Relaxed structures from a DFT study of a neutral Se atom on Ge's site in clean Ge(001)-2×1

They can include metastable forms and reference structures, such as a clean host or a free molecule. Learned potentials proposed many of the starting structures, and made any amorphous part.

A slab (Ge111H16Se), relaxed in r2SCAN+rVV10 with the first 32 atoms held:
128
Lattice="11.3144 0 0 0 11.3144 0 0 0 32.5" pbc="T T F"
H 3.415 0.586 6
H 9.072 0.586 6
H 5.071 2.242 6
H 10.728 2.242 6
H 0.586 3.415 6
H 6.244 3.415 6
H 2.242 5.071 6
H 7.899 5.071 6
H 3.415 6.244 6
H 9.072 6.244 6
H 5.071 7.899 6
H 10.728 7.899 6
H 0.586 9.072 6
H 6.244 9.072 6
H 2.242 10.728 6
H 7.899 10.728 6
Ge 4.243 1.414 7
Ge 9.9 1.414 7
Ge 1.414 4.243 7
Ge 7.072 4.243 7
Ge 4.243 7.072 7
Ge 9.9 7.072 7
Ge 1.414 9.9 7
Ge 7.072 9.9 7
Ge 0 0 8.414
Ge 5.657 0 8.414
Ge 2.829 2.829 8.414
Ge 8.486 2.829 8.414
Ge 0 5.657 8.414
Ge 5.657 5.657 8.414
Ge 2.829 8.486 8.414
Ge 8.486 8.486 8.414
Ge 1.414 1.415 9.817
Ge 7.071 1.414 9.825
Ge 4.243 4.243 9.825
Ge 9.9 4.243 9.818
Ge 1.414 7.071 9.825
Ge 7.072 7.072 9.817
Ge 4.243 9.9 9.818
Ge 9.9 9.9 9.824
Ge 2.828 0 11.225
Ge 8.486 -0.001 11.239
Ge 0 2.828 11.225
Ge 5.657 2.829 11.239
Ge 2.829 5.656 11.239
Ge 8.485 5.658 11.225
Ge -0.001 8.486 11.239
Ge 5.658 8.485 11.225
Ge 4.237 1.409 12.645
Ge 9.906 1.419 12.644
Ge 1.409 4.237 12.645
Ge 7.077 4.249 12.644
Ge 4.249 7.077 12.644
Ge 9.894 7.066 12.645
Ge 1.419 9.906 12.644
Ge 7.066 9.894 12.645
Ge 0.005 0.005 14.057
Ge 2.817 2.817 14.059
Ge 8.496 2.839 14.054
Ge 5.664 5.664 14.058
Ge 11.308 5.651 14.057
Ge 2.84 8.496 14.054
Ge 8.475 8.475 14.059
Ge 5.651 11.308 14.056
Ge 7.075 1.418 15.442
Ge 4.24 4.24 15.446
Ge 1.418 7.075 15.442
Ge 9.897 9.897 15.448
Ge 1.41 1.409 15.496
Ge 9.902 4.244 15.493
Ge 7.069 7.069 15.498
Ge 4.245 9.902 15.493
Ge 8.484 0.003 16.848
Ge 5.658 2.827 16.847
Ge 2.826 5.658 16.846
Ge 0.004 8.485 16.848
Ge 11.31 2.827 16.917
Ge 8.487 5.654 16.92
Ge 5.654 8.487 16.919
Ge 2.827 11.31 16.918
Ge 4.266 1.439 18.293
Ge 9.872 1.389 18.302
Ge 7.047 4.211 18.297
Ge 1.439 4.265 18.292
Ge 4.211 7.047 18.297
Ge 9.933 7.094 18.295
Ge 1.39 9.872 18.303
Ge 7.094 9.932 18.295
Ge 5.675 0.03 19.712
Ge 8.432 2.775 19.723
Ge 2.875 2.875 19.705
Ge 5.627 5.628 19.7
Ge 0.031 5.675 19.712
Ge 2.776 8.431 19.723
Ge 8.546 8.546 19.695
Ge 11.292 11.292 19.715
Ge 1.431 1.433 21.022
Ge 9.885 4.228 21.023
Ge 7.091 7.093 20.977
Ge 4.227 9.886 21.024
Ge 7.049 1.395 21.245
Ge 4.252 4.252 21.221
Ge 1.395 7.048 21.245
Ge 9.917 9.917 21.232
Ge 11.308 2.82 22.419
Ge 8.472 5.674 22.372
Ge 5.673 8.474 22.374
Ge 2.818 11.309 22.419
Ge 5.627 2.821 22.691
Ge 2.822 5.626 22.692
Ge 11.29 8.468 22.691
Ge 8.468 11.29 22.691
Ge 7.235 4.26 23.917
Ge 4.261 7.234 23.919
Ge 4.069 1.434 24.037
Ge 9.847 1.563 24.012
Ge 1.437 4.067 24.038
Ge 9.704 7.074 24.006
Ge 7.078 9.701 24.008
Ge 1.564 9.846 24.012
Ge 0.682 0.681 24.82
Ge 10.595 4.937 24.765
Ge 4.941 10.592 24.765
Se 6.052 6.051 25.221
Ge 2.372 2.369 25.647
Ge 8.874 3.299 25.589
Ge 7.906 7.902 25.623
Ge 3.301 8.875 25.589

A slab (Ge111H16Se), relaxed in r2SCAN+rVV10 with the first 32 atoms held:
128
Lattice="11.3144 0 0 0 11.3144 0 0 0 32.5" pbc="T T F"
H 3.415 0.586 6
H 9.072 0.586 6
H 5.071 2.242 6
H 10.728 2.242 6
H 0.586 3.415 6
H 6.244 3.415 6
H 2.242 5.071 6
H 7.899 5.071 6
H 3.415 6.244 6
H 9.072 6.244 6
H 5.071 7.899 6
H 10.728 7.899 6
H 0.586 9.072 6
H 6.244 9.072 6
H 2.242 10.728 6
H 7.899 10.728 6
Ge 4.243 1.414 7
Ge 9.9 1.414 7
Ge 1.414 4.243 7
Ge 7.072 4.243 7
Ge 4.243 7.072 7
Ge 9.9 7.072 7
Ge 1.414 9.9 7
Ge 7.072 9.9 7
Ge 0 0 8.414
Ge 5.657 0 8.414
Ge 2.829 2.829 8.414
Ge 8.486 2.829 8.414
Ge 0 5.657 8.414
Ge 5.657 5.657 8.414
Ge 2.829 8.486 8.414
Ge 8.486 8.486 8.414
Ge 1.414 1.414 9.817
Ge 7.072 1.414 9.825
Ge 4.243 4.243 9.824
Ge 9.9 4.243 9.818
Ge 1.414 7.072 9.825
Ge 7.071 7.071 9.817
Ge 4.243 9.9 9.818
Ge 9.9 9.9 9.825
Ge 2.828 0 11.225
Ge 8.486 0 11.239
Ge 0 2.828 11.225
Ge 5.657 2.829 11.239
Ge 2.829 5.657 11.239
Ge 8.486 5.658 11.224
Ge 0 8.486 11.239
Ge 5.658 8.486 11.224
Ge 4.237 1.409 12.644
Ge 9.906 1.42 12.645
Ge 1.409 4.237 12.644
Ge 7.077 4.25 12.643
Ge 4.25 7.077 12.643
Ge 9.893 7.066 12.644
Ge 1.42 9.906 12.645
Ge 7.066 9.893 12.644
Ge 0.011 0.011 14.059
Ge 2.823 2.823 14.058
Ge 8.491 2.836 14.055
Ge 11.303 5.646 14.055
Ge 5.67 5.67 14.058
Ge 2.836 8.491 14.055
Ge 8.48 8.48 14.059
Ge 5.646 11.303 14.055
Ge 7.069 1.411 15.44
Ge 4.247 4.247 15.444
Ge 1.411 7.069 15.44
Ge 9.904 9.904 15.447
Ge 1.417 1.417 15.498
Ge 9.897 4.241 15.493
Ge 7.075 7.075 15.5
Ge 4.241 9.897 15.493
Ge 8.486 0.005 16.847
Ge 5.659 2.827 16.843
Ge 2.827 5.659 16.843
Ge 0.005 8.486 16.846
Ge 11.31 2.829 16.919
Ge 8.491 5.658 16.922
Ge 5.658 8.491 16.922
Ge 2.829 11.31 16.919
Ge 4.271 1.437 18.293
Ge 9.875 1.386 18.303
Ge 7.052 4.209 18.293
Ge 1.437 4.271 18.293
Ge 4.209 7.052 18.293
Ge 9.935 7.101 18.298
Ge 1.386 9.875 18.303
Ge 7.101 9.935 18.298
Ge 5.711 0.059 19.718
Ge 2.84 2.84 19.698
Ge 8.466 2.802 19.72
Ge 5.607 5.607 19.687
Ge 0.059 5.711 19.718
Ge 2.802 8.466 19.72
Ge 8.527 8.527 19.702
Ge 11.255 11.255 19.722
Ge 1.391 1.391 21.022
Ge 9.922 4.26 21.024
Ge 7.061 7.061 20.969
Ge 4.261 9.922 21.023
Ge 4.222 4.222 21.197
Ge 7.106 1.421 21.251
Ge 1.421 7.106 21.251
Ge 9.886 9.886 21.262
Ge 2.829 0.002 22.417
Ge 0.003 2.829 22.417
Ge 8.528 5.732 22.362
Ge 5.732 8.528 22.362
Ge 5.613 2.812 22.664
Ge 2.811 5.613 22.664
Ge 11.289 8.462 22.736
Ge 8.462 11.289 22.736
Ge 7.147 4.356 23.859
Ge 4.356 7.147 23.859
Ge 4.263 1.252 24.036
Ge 10.053 1.392 24.023
Ge 1.252 4.263 24.036
Ge 9.757 7.009 24.047
Ge 7.009 9.757 24.047
Ge 1.393 10.053 24.023
Ge 2.119 2.119 24.821
Ge 9.278 3.577 24.841
Ge 3.576 9.277 24.842
Se 6.134 6.135 25.265
Ge 0.432 0.432 25.634
Ge 10.88 5.323 25.576
Ge 8.015 8.015 25.58
Ge 5.323 10.88 25.576

A slab (Ge111H16Se), relaxed in r2SCAN+rVV10 with the first 32 atoms held:
128
Lattice="11.3144 0 0 0 11.3144 0 0 0 32.5" pbc="T T F"
H 3.415 0.586 6
H 9.072 0.586 6
H 5.071 2.242 6
H 10.728 2.242 6
H 0.586 3.415 6
H 6.244 3.415 6
H 2.242 5.071 6
H 7.899 5.071 6
H 3.415 6.244 6
H 9.072 6.244 6
H 5.071 7.899 6
H 10.728 7.899 6
H 0.586 9.072 6
H 6.244 9.072 6
H 2.242 10.728 6
H 7.899 10.728 6
Ge 4.243 1.414 7
Ge 9.9 1.414 7
Ge 1.414 4.243 7
Ge 7.072 4.243 7
Ge 4.243 7.072 7
Ge 9.9 7.072 7
Ge 1.414 9.9 7
Ge 7.072 9.9 7
Ge 0 0 8.414
Ge 5.657 0 8.414
Ge 2.829 2.829 8.414
Ge 8.486 2.829 8.414
Ge 0 5.657 8.414
Ge 5.657 5.657 8.414
Ge 2.829 8.486 8.414
Ge 8.486 8.486 8.414
Ge 1.414 1.414 9.818
Ge 7.072 1.414 9.824
Ge 4.243 4.243 9.824
Ge 9.9 4.243 9.819
Ge 1.415 7.071 9.824
Ge 7.072 7.071 9.818
Ge 4.243 9.9 9.818
Ge 9.9 9.9 9.824
Ge 2.829 0.001 11.227
Ge 8.487 0 11.237
Ge 0 2.828 11.227
Ge 5.656 2.827 11.237
Ge 2.829 5.657 11.238
Ge 8.486 5.658 11.227
Ge 0 8.486 11.238
Ge 5.658 8.486 11.226
Ge 4.238 1.41 12.646
Ge 9.906 1.418 12.645
Ge 1.41 4.238 12.644
Ge 7.075 4.246 12.642
Ge 4.249 7.076 12.645
Ge 9.896 7.067 12.646
Ge 1.42 9.905 12.644
Ge 7.067 9.895 12.643
Ge 0.01 0.007 14.058
Ge 2.823 2.825 14.059
Ge 8.49 2.833 14.054
Ge 11.308 5.649 14.057
Ge 5.665 5.663 14.056
Ge 2.835 8.491 14.057
Ge 8.481 8.482 14.057
Ge 5.649 11.304 14.057
Ge 7.07 1.412 15.447
Ge 1.417 1.416 15.492
Ge 4.242 4.247 15.454
Ge 9.899 4.239 15.487
Ge 1.415 7.07 15.45
Ge 7.075 7.07 15.488
Ge 4.243 9.896 15.491
Ge 9.904 9.901 15.451
Ge 2.831 0 16.913
Ge 8.488 0.003 16.853
Ge -0.001 2.83 16.912
Ge 5.657 2.828 16.852
Ge 2.827 5.661 16.862
Ge 8.494 5.66 16.911
Ge 0.002 8.484 16.856
Ge 5.658 8.477 16.909
Ge 4.267 1.437 18.298
Ge 9.883 1.393 18.299
Ge 7.055 4.223 18.288
Ge 1.425 4.271 18.301
Ge 4.222 7.053 18.308
Ge 9.932 7.087 18.305
Ge 1.396 9.877 18.295
Ge 7.097 9.914 18.284
Ge 5.692 0.019 19.697
Ge 8.461 2.809 19.705
Ge 2.845 2.856 19.705
Ge 5.624 5.607 19.712
Ge 0.041 5.699 19.744
Ge 2.8 8.466 19.72
Ge 8.519 8.511 19.704
Ge 11.276 11.268 19.713
Ge 1.413 1.396 21.029
Ge 7.036 7.093 21.024
Ge 4.246 9.916 21.042
Ge 9.909 4.231 21.063
Ge 7.102 1.392 21.181
Ge 4.216 4.246 21.214
Ge 1.438 7.089 21.246
Ge 9.905 9.874 21.22
Ge 2.845 0.028 22.425
Ge 0.033 2.828 22.432
Ge 8.609 5.837 22.369
Ge 5.663 8.515 22.429
Ge 5.584 2.716 22.577
Ge 2.864 5.685 22.708
Ge 0.033 8.513 22.698
Ge 8.487 11.293 22.653
Se 7.181 4.378 23.883
Ge 10.099 1.286 23.999
Ge 1.32 4.249 24.017
Ge 4.433 7.077 24.044
Ge 6.949 9.917 23.994
Ge 1.423 10.081 24.025
Ge 4.29 1.244 24.062
Ge 9.942 7.001 24.075
Ge 9.453 3.522 24.628
Ge 2.15 2.112 24.817
Ge 3.58 9.228 24.758
Ge 7.82 7.85 24.886
Ge 10.933 5.251 25.614
Ge 5.279 10.859 25.633
Ge 0.478 0.435 25.669
Ge 6.18 6.164 25.66

A slab (Ge111H16Se), relaxed in r2SCAN+rVV10 with the first 32 atoms held:
128
Lattice="11.3144 0 0 0 11.3144 0 0 0 32.5" pbc="T T F"
H 3.415 0.586 6
H 9.072 0.586 6
H 5.071 2.242 6
H 10.728 2.242 6
H 0.586 3.415 6
H 6.244 3.415 6
H 2.242 5.071 6
H 7.899 5.071 6
H 3.415 6.244 6
H 9.072 6.244 6
H 5.071 7.899 6
H 10.728 7.899 6
H 0.586 9.072 6
H 6.244 9.072 6
H 2.242 10.728 6
H 7.899 10.728 6
Ge 4.243 1.414 7
Ge 9.9 1.414 7
Ge 1.414 4.243 7
Ge 7.072 4.243 7
Ge 4.243 7.072 7
Ge 9.9 7.072 7
Ge 1.414 9.9 7
Ge 7.072 9.9 7
Ge 0 0 8.414
Ge 5.657 0 8.414
Ge 2.829 2.829 8.414
Ge 8.486 2.829 8.414
Ge 0 5.657 8.414
Ge 5.657 5.657 8.414
Ge 2.829 8.486 8.414
Ge 8.486 8.486 8.414
Ge 1.414 1.414 9.818
Ge 7.072 1.414 9.824
Ge 4.243 4.243 9.824
Ge 9.9 4.243 9.818
Ge 1.415 7.072 9.824
Ge 7.071 7.071 9.818
Ge 4.243 9.9 9.818
Ge 9.9 9.9 9.824
Ge 2.829 0.001 11.225
Ge 8.486 0 11.238
Ge -0.001 2.829 11.227
Ge 5.657 2.828 11.237
Ge 2.829 5.658 11.239
Ge 8.486 5.657 11.226
Ge 0.001 8.486 11.238
Ge 5.657 8.486 11.226
Ge 4.238 1.41 12.644
Ge 9.905 1.419 12.646
Ge 1.409 4.239 12.644
Ge 7.076 4.247 12.644
Ge 4.248 7.077 12.646
Ge 9.895 7.067 12.643
Ge 1.421 9.906 12.644
Ge 7.067 9.895 12.643
Ge 0.011 0.009 14.057
Ge 2.823 2.823 14.056
Ge 8.49 2.834 14.058
Ge 5.667 5.665 14.058
Ge 11.306 5.65 14.056
Ge 2.835 8.493 14.058
Ge 8.481 8.48 14.055
Ge 5.649 11.305 14.056
Ge 7.066 1.413 15.449
Ge 4.242 4.246 15.448
Ge 1.41 7.073 15.448
Ge 9.904 9.9 15.447
Ge 1.419 1.416 15.492
Ge 9.9 4.241 15.49
Ge 7.077 7.072 15.491
Ge 4.243 9.9 15.493
Ge 8.49 0.002 16.847
Ge 2.831 0.001 16.919
Ge 0.004 2.831 16.912
Ge 5.65 2.827 16.854
Ge 2.827 5.662 16.851
Ge 8.493 5.66 16.915
Ge 0.001 8.489 16.857
Ge 5.66 8.484 16.911
Ge 4.263 1.439 18.31
Ge 9.888 1.387 18.292
Ge 7.05 4.22 18.286
Ge 1.436 4.273 18.297
Ge 4.216 7.055 18.296
Ge 9.932 7.091 18.305
Ge 1.395 9.879 18.303
Ge 7.102 9.921 18.287
Ge 5.693 0.02 19.706
Ge 8.464 2.803 19.691
Ge 2.833 2.852 19.721
Ge 5.612 5.609 19.697
Ge 0.056 5.705 19.733
Ge 2.805 8.464 19.719
Ge 8.521 8.516 19.708
Ge 11.274 11.271 19.721
Ge 9.919 4.227 21.029
Ge 7.011 7.102 21.004
Ge 4.238 9.921 21.048
Ge 1.386 1.408 21.056
Ge 7.123 1.39 21.188
Ge 4.205 4.269 21.218
Ge 1.444 7.089 21.249
Ge 9.906 9.878 21.23
Ge 8.598 5.819 22.306
Ge 2.865 0.062 22.431
Ge 5.674 8.534 22.442
Ge 0.032 2.877 22.477
Ge 5.56 2.701 22.557
Ge 2.854 5.69 22.731
Ge 0.048 8.52 22.7
Ge 8.496 11.296 22.681
Se 7.225 4.333 23.812
Ge 10.153 1.241 24.029
Ge 4.48 7.037 24.048
Ge 9.889 7.011 24.023
Ge 6.963 9.902 24.015
Ge 1.462 10.087 24.036
Ge 4.227 1.302 24.091
Ge 1.35 4.228 24.052
Ge 9.474 3.472 24.703
Ge 3.629 9.209 24.769
Ge 7.906 7.93 25.125
Ge 2.261 2.262 25.216
Ge 10.92 5.3 25.543
Ge 6.238 6.071 25.622
Ge 5.284 10.897 25.588
Ge 0.523 0.417 25.726

A slab (Ge111H16Se), relaxed in r2SCAN+rVV10 with the first 32 atoms held:
128
Lattice="11.3144 0 0 0 11.3144 0 0 0 32.5" pbc="T T F"
H 3.415 0.586 6
H 9.072 0.586 6
H 5.071 2.242 6
H 10.728 2.242 6
H 0.586 3.415 6
H 6.244 3.415 6
H 2.242 5.071 6
H 7.899 5.071 6
H 3.415 6.244 6
H 9.072 6.244 6
H 5.071 7.899 6
H 10.728 7.899 6
H 0.586 9.072 6
H 6.244 9.072 6
H 2.242 10.728 6
H 7.899 10.728 6
Ge 4.243 1.414 7
Ge 9.9 1.414 7
Ge 1.414 4.243 7
Ge 7.072 4.243 7
Ge 4.243 7.072 7
Ge 9.9 7.072 7
Ge 1.414 9.9 7
Ge 7.072 9.9 7
Ge 0 0 8.414
Ge 5.657 0 8.414
Ge 2.829 2.829 8.414
Ge 8.486 2.829 8.414
Ge 0 5.657 8.414
Ge 5.657 5.657 8.414
Ge 2.829 8.486 8.414
Ge 8.486 8.486 8.414
Ge 1.414 1.415 9.818
Ge 7.071 1.414 9.824
Ge 4.243 4.243 9.825
Ge 9.9 4.243 9.818
Ge 1.414 7.071 9.825
Ge 7.072 7.072 9.818
Ge 4.243 9.9 9.818
Ge 9.9 9.9 9.824
Ge 2.828 0 11.225
Ge 8.486 0 11.238
Ge 0 2.829 11.226
Ge 5.657 2.828 11.238
Ge 2.829 5.658 11.239
Ge 8.486 5.656 11.226
Ge 0 8.486 11.238
Ge 5.657 8.486 11.225
Ge 4.238 1.409 12.644
Ge 9.906 1.419 12.644
Ge 1.409 4.238 12.645
Ge 7.076 4.247 12.645
Ge 4.248 7.078 12.644
Ge 9.895 7.065 12.644
Ge 1.419 9.906 12.644
Ge 7.066 9.895 12.644
Ge 0.005 0.005 14.057
Ge 2.818 2.818 14.057
Ge 8.496 2.837 14.056
Ge 5.663 5.663 14.056
Ge 11.31 5.653 14.059
Ge 2.839 8.498 14.056
Ge 8.474 8.474 14.055
Ge 5.65 11.309 14.057
Ge 7.074 1.416 15.447
Ge 4.238 4.243 15.445
Ge 1.418 7.079 15.448
Ge 9.897 9.893 15.443
Ge 1.413 1.409 15.493
Ge 9.902 4.245 15.492
Ge 7.069 7.067 15.494
Ge 4.245 9.904 15.494
Ge 5.654 2.831 16.846
Ge 8.482 11.305 16.847
Ge 0 2.827 16.913
Ge 2.83 5.662 16.851
Ge 8.489 5.658 16.917
Ge -0.001 8.488 16.852
Ge 5.653 8.482 16.916
Ge 2.827 11.313 16.92
Ge 4.268 1.442 18.296
Ge 9.88 1.378 18.285
Ge 7.042 4.222 18.293
Ge 1.436 4.271 18.291
Ge 4.213 7.054 18.306
Ge 9.928 7.094 18.3
Ge 1.392 9.872 18.305
Ge 7.094 9.914 18.298
Ge 5.66 0.006 19.705
Ge 8.431 2.765 19.686
Ge 2.874 2.885 19.704
Ge 5.637 5.639 19.713
Ge 0.036 5.688 19.718
Ge 2.771 8.434 19.732
Ge 8.54 8.528 19.717
Ge 11.287 11.288 19.714
Ge 1.427 1.441 21.011
Ge 9.888 4.202 20.99
Ge 7.046 7.128 21.037
Ge 4.229 9.872 21.042
Ge 7.09 1.351 21.201
Ge 4.218 4.306 21.226
Ge 9.919 9.908 21.232
Ge 1.407 7.043 21.262
Ge 8.553 5.718 22.344
Ge 2.82 0.017 22.401
Ge 0.001 2.837 22.412
Ge 5.609 8.474 22.481
Ge 5.563 2.728 22.562
Ge 11.297 8.469 22.695
Ge 8.471 11.264 22.698
Ge 2.862 5.707 22.763
Se 7.111 4.349 23.861
Ge 9.855 1.555 23.975
Ge 1.484 4.067 24.021
Ge 1.57 9.87 24.016
Ge 4.104 1.384 24.058
Ge 4.382 7.136 24.112
Ge 9.725 7.075 24.076
Ge 7.156 9.661 24.065
Ge 0.685 0.707 24.805
Ge 10.643 4.929 24.76
Ge 5 10.53 24.774
Ge 8.834 3.286 25.528
Ge 2.4 2.375 25.647
Ge 6.108 6.025 25.606
Ge 3.296 8.896 25.586
Ge 7.992 7.927 25.676

A slab (Ge111H16Se), relaxed in r2SCAN+rVV10 with the first 32 atoms held:
128
Lattice="11.3144 0 0 0 11.3144 0 0 0 32.5" pbc="T T F"
H 3.415 0.586 6
H 9.072 0.586 6
H 5.071 2.242 6
H 10.728 2.242 6
H 0.586 3.415 6
H 6.244 3.415 6
H 2.242 5.071 6
H 7.899 5.071 6
H 3.415 6.244 6
H 9.072 6.244 6
H 5.071 7.899 6
H 10.728 7.899 6
H 0.586 9.072 6
H 6.244 9.072 6
H 2.242 10.728 6
H 7.899 10.728 6
Ge 4.243 1.414 7
Ge 9.9 1.414 7
Ge 1.414 4.243 7
Ge 7.072 4.243 7
Ge 4.243 7.072 7
Ge 9.9 7.072 7
Ge 1.414 9.9 7
Ge 7.072 9.9 7
Ge 0 0 8.414
Ge 5.657 0 8.414
Ge 2.829 2.829 8.414
Ge 8.486 2.829 8.414
Ge 0 5.657 8.414
Ge 5.657 5.657 8.414
Ge 2.829 8.486 8.414
Ge 8.486 8.486 8.414
Ge 1.415 1.414 9.818
Ge 7.071 1.414 9.824
Ge 4.242 4.243 9.824
Ge 9.9 4.243 9.818
Ge 1.414 7.072 9.824
Ge 7.072 7.072 9.819
Ge 4.243 9.9 9.818
Ge 9.9 9.9 9.824
Ge 2.829 0 11.226
Ge 8.486 0.001 11.238
Ge 0 2.829 11.226
Ge 5.656 2.828 11.237
Ge 2.828 5.658 11.237
Ge 8.486 5.657 11.227
Ge 0 8.486 11.238
Ge 5.657 8.486 11.227
Ge 4.239 1.41 12.646
Ge 9.905 1.42 12.645
Ge 1.409 4.239 12.643
Ge 7.075 4.247 12.642
Ge 4.246 7.077 12.645
Ge 9.896 7.067 12.646
Ge 1.419 9.906 12.644
Ge 7.067 9.896 12.644
Ge 0.006 0.006 14.057
Ge 2.819 2.821 14.056
Ge 8.491 2.837 14.057
Ge 5.662 5.662 14.055
Ge 11.31 5.652 14.057
Ge 2.836 8.496 14.058
Ge 8.478 8.48 14.057
Ge 5.653 11.309 14.059
Ge 4.241 4.241 15.447
Ge 9.9 9.9 15.45
Ge 1.411 1.415 15.491
Ge 7.076 1.413 15.454
Ge 9.898 4.247 15.488
Ge 1.415 7.075 15.451
Ge 7.068 7.071 15.487
Ge 4.245 9.904 15.492
Ge 2.829 0.004 16.913
Ge 5.656 2.828 16.853
Ge 11.306 2.829 16.909
Ge 2.831 5.659 16.852
Ge 8.488 5.667 16.912
Ge 5.659 8.486 16.912
Ge 11.313 8.487 16.856
Ge 8.491 11.312 16.862
Ge 4.266 1.439 18.3
Ge 9.883 1.392 18.309
Ge 7.051 4.227 18.288
Ge 1.428 4.269 18.284
Ge 4.22 7.056 18.297
Ge 9.916 7.104 18.306
Ge 1.391 9.883 18.296
Ge 7.1 9.912 18.301
Ge 5.686 0.017 19.707
Ge 8.437 2.796 19.71
Ge 2.846 2.864 19.698
Ge 5.636 5.633 19.702
Ge 0.027 5.691 19.704
Ge 2.782 8.448 19.712
Ge 8.529 8.53 19.745
Ge 11.297 11.287 19.723
Ge 1.435 1.416 21.048
Ge 9.927 4.204 21.023
Ge 4.231 9.893 21.031
Ge 7.062 7.077 21.06
Ge 7.078 1.388 21.215
Ge 4.218 4.277 21.178
Ge 1.388 7.079 21.219
Ge 9.918 9.926 21.25
Ge 2.867 0.013 22.427
Ge 0.032 2.835 22.436
Ge 8.669 5.779 22.361
Ge 5.665 8.513 22.437
Ge 5.544 2.76 22.569
Ge 8.516 0.039 22.713
Ge 2.807 5.662 22.652
Ge 0.027 8.518 22.701
Se 7.203 4.361 23.872
Ge 1.428 4.129 23.992
Ge 4.11 7.275 24.003
Ge 7.079 9.808 24.018
Ge 1.597 9.912 24.027
Ge 4.079 1.466 24.062
Ge 9.902 1.613 24.054
Ge 9.832 7.102 24.069
Ge 6.34 6.622 24.65
Ge 0.741 0.756 24.758
Ge 4.948 10.644 24.832
Ge 10.699 5.01 24.936
Ge 2.377 2.457 25.626
Ge 8.088 8.102 25.607
Ge 8.988 3.373 25.659
Ge 3.265 8.97 25.674

A slab (Ge111H16Se), relaxed in r2SCAN+rVV10 with the first 32 atoms held:
128
Lattice="11.3144 0 0 0 11.3144 0 0 0 32.5" pbc="T T F"
H 3.415 0.586 6
H 9.072 0.586 6
H 5.071 2.242 6
H 10.728 2.242 6
H 0.586 3.415 6
H 6.244 3.415 6
H 2.242 5.071 6
H 7.899 5.071 6
H 3.415 6.244 6
H 9.072 6.244 6
H 5.071 7.899 6
H 10.728 7.899 6
H 0.586 9.072 6
H 6.244 9.072 6
H 2.242 10.728 6
H 7.899 10.728 6
Ge 4.243 1.414 7
Ge 9.9 1.414 7
Ge 1.414 4.243 7
Ge 7.072 4.243 7
Ge 4.243 7.072 7
Ge 9.9 7.072 7
Ge 1.414 9.9 7
Ge 7.072 9.9 7
Ge 0 0 8.414
Ge 5.657 0 8.414
Ge 2.829 2.829 8.414
Ge 8.486 2.829 8.414
Ge 0 5.657 8.414
Ge 5.657 5.657 8.414
Ge 2.829 8.486 8.414
Ge 8.486 8.486 8.414
Ge 1.414 1.414 9.818
Ge 7.072 1.414 9.824
Ge 4.243 4.243 9.824
Ge 9.9 4.243 9.818
Ge 1.414 7.072 9.824
Ge 7.071 7.071 9.818
Ge 4.243 9.9 9.818
Ge 9.9 9.9 9.824
Ge 2.829 0 11.225
Ge 8.486 0.001 11.238
Ge 0 2.829 11.226
Ge 5.657 2.829 11.237
Ge 2.829 5.658 11.238
Ge 8.486 5.657 11.226
Ge 0.001 8.486 11.238
Ge 5.657 8.485 11.227
Ge 4.238 1.41 12.644
Ge 9.906 1.42 12.646
Ge 1.409 4.238 12.643
Ge 7.076 4.248 12.644
Ge 4.247 7.076 12.646
Ge 9.895 7.067 12.643
Ge 1.42 9.906 12.644
Ge 7.067 9.895 12.644
Ge 0.008 0.007 14.058
Ge 2.819 2.82 14.056
Ge 8.494 2.838 14.058
Ge 5.663 5.662 14.058
Ge 11.309 5.652 14.055
Ge 2.837 8.497 14.058
Ge 8.479 8.478 14.056
Ge 5.652 11.309 14.056
Ge 7.074 1.414 15.449
Ge 4.242 4.238 15.448
Ge 1.414 7.075 15.447
Ge 9.902 9.896 15.447
Ge 1.414 1.414 15.493
Ge 9.901 4.248 15.491
Ge 7.07 7.071 15.49
Ge 4.245 9.905 15.493
Ge 2.831 5.661 16.846
Ge 2.83 0.002 16.919
Ge 5.655 2.822 16.854
Ge 11.313 2.831 16.911
Ge 8.489 5.665 16.914
Ge 0.002 8.487 16.856
Ge 5.66 8.489 16.913
Ge 8.491 11.312 16.851
Ge 4.267 1.434 18.31
Ge 9.884 1.387 18.296
Ge 7.049 4.221 18.287
Ge 1.436 4.273 18.287
Ge 4.216 7.058 18.292
Ge 9.919 7.104 18.305
Ge 1.392 9.881 18.303
Ge 7.102 9.921 18.298
Ge 5.681 0.004 19.721
Ge 8.437 2.782 19.697
Ge 2.848 2.863 19.706
Ge 5.632 5.635 19.692
Ge 0.03 5.691 19.706
Ge 2.784 8.444 19.719
Ge 8.534 8.541 19.733
Ge 11.293 11.29 19.721
Ge 1.433 1.411 21.05
Ge 9.931 4.182 21.003
Ge 7.057 7.09 21.031
Ge 4.235 9.871 21.054
Ge 7.097 1.375 21.218
Ge 4.218 4.293 21.189
Ge 1.391 7.077 21.228
Ge 9.917 9.93 21.25
Ge 8.65 5.769 22.307
Ge 2.89 0.035 22.43
Ge 0.046 2.847 22.442
Ge 5.704 8.518 22.475
Ge 5.531 2.73 22.558
Ge 8.519 0.026 22.733
Ge 2.808 5.666 22.679
Ge 0.033 8.531 22.699
Se 7.165 4.392 23.813
Ge 9.865 1.653 24.049
Ge 1.413 4.136 24.016
Ge 9.842 7.058 24.025
Ge 4.069 7.322 24.027
Ge 1.601 9.946 24.035
Ge 4.13 1.395 24.09
Ge 7.055 9.835 24.053
Ge 6.303 6.645 24.696
Ge 0.724 0.8 24.768
Ge 10.762 5.081 25.135
Ge 5.093 10.749 25.222
Ge 8.127 8.089 25.542
Ge 2.411 2.455 25.586
Ge 8.902 3.412 25.625
Ge 3.248 9.009 25.724
